LDA gives AlBaSi2Zn (I-4m2) an electronic DOS in a window of about ±0.2 eV centered on the Fermi energy of 0.411 states/eV per atom.

PBEsol predicts that Ba4LaO5 (I4) has an electronic DOS in a window of about ±0.2 eV centered on the Fermi energy of 0.209 states/eV per atom, a GH of 38.69 GPa, a polycrystalline Young's modulus (Hill) of 99.46 GPa, an elastic tensor component C11 of 135.8 GPa, an elastic tensor component C12 of 53.21 GPa and an elastic tensor component C13 of 50.13 GPa.

rMS-RPBEl predicts that PtRu (P-6m2) has an electronic DOS in a window of about ±0.2 eV centered on the Fermi energy of 1.316 states/eV per atom and a ⟨vF⟩ of 3.722 10⁵ m/s.

r2SCAN gives a (311)-oriented BaBi3 surface (Pm-3m) (7.6 Å thick layer) (remark: doubtful) an electronic DOS in a window of about ±0.2 eV centered on the Fermi energy of 0.504 states/eV per atom.

LDA predicts that a (001)-oriented AsNiZn surface (P4/nmm) (22.1 Å thick layer) has an electronic DOS in a window of about ±0.2 eV centered on the Fermi energy of 0.502 states/eV per atom.

r2SCAN gives Bi2Rh2Y (Pmmn) an electronic DOS in a window of about ±0.2 eV centered on the Fermi energy of 0.569 states/eV per atom.

rev-vdW-DF2 predicts that the (010) surface of Pd6AuSb2 (C2/m) (4.1 Å film) has an electronic DOS in a window of about ±0.2 eV centered on the Fermi energy of 0.581 states/eV per atom.

PBEsol gives the (100) surface of Tb2Ni2Sn (P4/mbm) (3.6 Å film) an electronic DOS in a window of about ±0.2 eV centered on the Fermi energy of 3.406 states/eV per atom, a spin polarisation near the Fermi level of -78.66 % and a maximum site-projected spin moment of 5.722 μB.

PBEsol predicts that AuCuSn (F-43m) has an electronic DOS in a window of about ±0.2 eV centered on the Fermi energy of 0.341 states/eV per atom, a ⟨vF⟩ of 12.00 10⁵ m/s, a GH of 19.10 GPa, a polycrystalline Young's modulus (Hill) of 54.09 GPa, an elastic tensor component C11 of 130.0 GPa and an elastic tensor component C12 of 95.31 GPa.

HISS gives a (010)-oriented ordered Hf0.5Ti0.5Ni surface (P21/m) (5.9 Å thick layer) an electronic DOS in a window of about ±0.2 eV centered on the Fermi energy of 0.591 states/eV per atom.

HSE06 predicts that the (11-20) surface of LaSc2NO2 (P-3m1) (9.7 Å film) has an electronic DOS in a window of about ±0.2 eV centered on the Fermi energy of 0.227 states/eV per atom.

r2SCAN predicts that the (110) surface of Ti3Zn2Ga (P4/mmm) (7.9 Å film) has an electronic DOS in a window of about ±0.2 eV centered on the Fermi energy of 1.145 states/eV per atom.

PBEsol gives the (10-10) surface of V2GaC (P63/mmc) (10.0 Å film) an electronic DOS in a window of about ±0.2 eV centered on the Fermi energy of 0.783 states/eV per atom.

r2SCAN predicts that a thin film exposing the (10-11) face of Fe3Ga2 (ca. 8 Å thick, outermost iron exchanged for molybdenum) has an electronic DOS in a window of about ±0.2 eV centered on the Fermi energy of 0.492 states/eV per atom, a spin polarisation near the Fermi level of -46.17 % and a maximum site-projected spin moment of 2.589 μB.

r2SCAN predicts that C5HfNbTi3 (I4mm) has an electronic DOS in a window of about ±0.2 eV centered on the Fermi energy of 0.210 states/eV per atom.

HSE06 predicts that a (100)-oriented FeIrLaSi2 surface (I-4m2) (12.2 Å thick layer) has an electronic DOS in a window of about ±0.2 eV centered on the Fermi energy of 0.342 states/eV per atom, a spin polarisation near the Fermi level of 28.64 % and a maximum site-projected spin moment of 2.892 μB.

r2SCAN+SOC gives a (11-20)-oriented SZr2 surface (P-3m1) (14.1 Å thick layer) an electronic DOS in a window of about ±0.2 eV centered on the Fermi energy of 0.598 states/eV per atom.

HSE06 predicts that a thin film exposing the (10-11) face of aluminium diboride (AlB2) (ca. 10 Å thick, outermost aluminum exchanged for indium) has an electronic DOS in a window of about ±0.2 eV centered on the Fermi energy of 0.106 states/eV per atom.

r2SCAN gives the (100) surface of BaAl2Sn2 (I4/mmm) (9.3 Å film) (remark: doubtful) an electronic DOS in a window of about ±0.2 eV centered on the Fermi energy of 0.431 states/eV per atom.

HSE06+D3(BJ) gives a 2D sheet of NiSTe (P3m1) (4 layers thick) an electronic DOS in a window of about ±0.2 eV centered on the Fermi energy of 0.330 states/eV per atom.

LDA predicts that CSnY2 (P63/mmc) has an electronic DOS in a window of about ±0.2 eV centered on the Fermi energy of 0.380 states/eV per atom.

r2SCAN predicts that a (110)-oriented Fe4Hf5Mo surface (P4/mmm) (6.6 Å thick layer) has an electronic DOS in a window of about ±0.2 eV centered on the Fermi energy of 0.981 states/eV per atom, a spin polarisation near the Fermi level of -35.29 % and a maximum site-projected spin moment of 2.472 μB.

HSE12 gives the (100) surface of Hf2PdGe2 (P4/mbm) (9.8 Å film) an electronic DOS in a window of about ±0.2 eV centered on the Fermi energy of 0.399 states/eV per atom.

r2SCAN+rVV10 predicts that the (001) surface of PtNiZn3 (C2/c) (4.3 Å film) (remark: doubtful) has an electronic DOS in a window of about ±0.2 eV centered on the Fermi energy of 0.469 states/eV per atom.